CoPd2Te4 in C2/m
functional: DFT (r2SCAN)
states at Fermi level with spin-orbit coupling: 0.57 per eV per atom